{"formula": "tetragonal Ag1 Cu2 S4 Si1", "sg": "#121", "xc": "DFT (r2SCAN)", "average interband ε₂ between 800 and 2500 nm": 5.9}
{"formula": "monoclinic In1 K5 Mo4 O16", "sg": "#15", "xc": "r2SCAN+SOC", "hole-band spin splitting [meV]": 0.00, "spin-splitting coefficient α_VB [eV Å]": 0.00, "conduction-band spin splitting Δ_c [meV]": 0.00, "conduction-band spin-splitting coefficient α [eV Å]": 0.00}
{"formula": "Ca6Si2ON", "sg": "Fm-3m", "xc": "DFT (r2SCAN)", "CIELAB lightness L*": 59, "CIELAB a*": -4, "b*": -4, "chroma (C*_ab)": 6}
{"formula": "La2MgCoSb", "sg": "P4/mmm", "xc": "r2SCAN+rVV10", "CIELAB lightness L*": 73, "CIELAB a*": -2, "b*": -5, "chroma (C*_ab)": 5}